Simulation summary

Within optB88-vdW//r²SCAN+rVV10, bis(ethylcyclopentadienyl)ruthenium adsorbed on a full inhibitor layer of ethanethiol (bound by EtSH → C2H5S* + ½ H2; 6.3 per nm²) on clean Ru(0001) (1.57 nm² cell) (remark: not checked against measurements) is found to have an energy of molecular adsorption, with negative values meaning bound of -0.87 eV. Within TASK on r²SCAN geometries, rhombohedral (R3m) InGaZnO<sub>4</sub> in which 4% of the Ga is replaced by Zr ([Zr] = 4.9×10²⁰ cm⁻³) (crystal with Ga and Zn in separate layers, periodic array of neutral dopants, at the undoped r2SCAN lattice, no spin-orbit coupling) (remark: the same calculation in HSE06 missed its lab check) is found to have a calculated host band gap change from the same number of free electrons alone (jellium countercharge, no dopant atoms) of -0.011 eV, an absorption-edge blueshift for the pristine host with as many added electrons and a uniform compensating background of 0.714 eV, an optical effective mass m*<sub>opt</sub> of the dopant-free host with as many extra electrons and a uniform neutralizing background of 0.367 mₑ and an unscreened plasma energy ħω_p of the undoped host at the same electron density in jellium of 1.36 eV. the surface reaction SiOC(CH<sub>3</sub>)(CHC(CH<sub>3</sub>)(O))(ads) → acac(ads) + Si(ads) on Ir(111) (acac: acetylacetonate) was studied in harmonic transition-state theory on r²SCAN+rVV10//rev-vdW-DF2 (remark: the same calculation in rev-vdW-DF2 missed its lab check on barriers), where its log10 of the forward rate coefficient in s⁻¹ at 200 °C equals 4.6, its log10 of the forward rate coefficient in s⁻¹ at 300 °C equals 6.0, its log10 of the forward rate coefficient in s⁻¹ at 400 °C equals 7.1 and its log10 of the reverse rate constant in s⁻¹ at 300 °C, per site at unit coverages equals 8.7. Within r²SCAN, an O atom (bonded to 3 Ga; 2.81 Å from the defect) at an O vacancy holding one H (charge +1; as H on metal; the missing O was bonded to 1 In, 1 Ga and 2 Zn; nearest metals Ga at 1.9 Å, Zn at 2.0 Å, In at 2.3 Å, Zn at 2.6 Å and Ga at 3.5 Å) in low-density amorphous structure of InGaZnO<sub>4</sub> at 5.53 grams per cubic centimetre (remark: such values missed their lab check; a learned potential made the glass) is found to have a C_Q (e²qQ/h) of ¹⁷O of 4.77 MHz and an electric field gradient asymmetry parameter of 0.15.